First-principles data

compound, symmetry, case, method, remark, result, lab value
Mo4Ta5Hf, P4/mmm, "(101) surface, 12.6 Å thick film", MS-B86bl, doubtful: it includes the strain energy of another functional's geometry, surface energy 2.95 J/m², -
Ga4B2N4AsP, Cm, -, vdW-DF-cx, -, calculated band gap 1.00 eV, -
Ag3Hg2In3Te6Se2, P1, -, HSE06, -, formation energy -0.40 eV per atom, -
ErSF, P4/nmm, "(100) surface, 5.6 Å film", GGA-PBEsol, not the ground state, density of states within about 0.2 eV of the Fermi level 1.493 states/eV per atom; spin polarisation near the Fermi level -89.11 %; largest spin moment on one atom 2.763 μB, -
AlGa5As2Sb4, Pm, -, GGA-PBEsol, -, shear modulus (Hill average) 32.26 GPa; Young's modulus (Hill average) 81.23 GPa; Poisson's ratio (Hill average) 0.259; Vickers hardness (empirical estimate) 4.871 GPa, -
InP, P42/mnm, "(100) surface, 10.8 Å thick film", HSE12s, -, ionization energy 5.70 eV, "InP (F-43m): ionisation energy = 5.65 eV ((100) face, cleaned and annealed surface, UV photoemission)"
In2PSb, Cm, "(010) surface, 4.4 Å thick film", GGA-PBEsol, -, calculated band gap 1.42 eV, -
PtCa2Sr, Pnma, "neutral interstitial oxygen atom (O_{i}), 32-atom simulation cell, with respect to the elemental phases", LAK, doubtful: it includes the strain energy of another functional's geometry, formation energy -5.77 eV, -
Ag2SiSe3, P21/c, "(010) surface, 6.9 Å film", HSE06, -, ionization energy 6.02 eV, -
CN, Pnnm, "Se substituting for N, 1 in 32", HSE06, -, lattice constant a 3.955 Å; lattice constant b 5.343 Å; lattice constant c 2.374 Å; mean distance from the doped site to its 3 nearest neighbours 1.912 Å; change in volume per atom 3.369 %, -
Y8P3Se4S, R-3m, "neutral Se interstitial, 32-atom cell, from the pure elements", optB88-vdW, doubtful: it includes the strain energy of another functional's geometry, formation energy 2.49 eV, -
GeSi3, P3m1, "neutral vacant silicon site (Va_{Si}) (site 3 of 6), supercell of 32 atoms", HSE06, -, calculated gap between filled and empty levels 0.000 eV, -
CaGeO3 wollastonite, -, "scandium dopant on a calcium site (Sc_{Ca}) (site 3 of 3), on 1 of 6 sublattice sites", GAM, doubtful: it includes the strain energy of another functional's geometry, substitution energy 1.45 eV, -
Ru2Mo2CN, Pm, "neutral vacant ruthenium site (Va_{Ru}) (next to 1 C and 2 N), supercell of 36 atoms", r²SCAN, -, density of states within about 0.4 eV of the Fermi level 0.590 states/eV per atom, -
Fe5Si, P-3m1, "(11-20) surface, 7.9 Å film", r²SCAN, doubtful: it includes the strain energy of another functional's geometry, surface energy 2.26 J/m², -
LaCsTe2, R3m, "bismuth dopant on a tellurium site (Bi_{Te}) (site 1 of 2), on 1 of 14 sublattice sites", r²SCAN+D4, -, substitution energy 2.83 eV, -